compound  space group  case  theory  electron work function [eV]
(100)-oriented tetragonal Ag8Ge surface  #139  17.2 Å thin film  HSE06  3.97